First-principles data

clean nickel (111) surface, ordered monolayer of the thiol C8H18S (R-SH → RS* + ½ H2, R = octyl), 2-molecule cell, 5.5 molecules/nm² by rev-vdW-DF2 (remark: not checked against measurements; uncertain by about 0.2 μB) => Δμ_spin of the ferromagnetic slab (coated − uncoated) -0.3 μB per molecule
clean cobalt (0001) surface, ordered monolayer of the sulfonic acid C10H5F17O3S (R-SO3H → RSO3* + ½ H2, R = 1H,1H,2H,2H-perfluorodecyl), 1-molecule cell, 2.72 molecules/nm² by optB88-vdW on rev-vdW-DF2 geometries (remark: not checked against measurements; uncertain by about 0.2 μB) => Δμ_spin of the ferromagnetic slab (coated − uncoated) -0.1 μB per molecule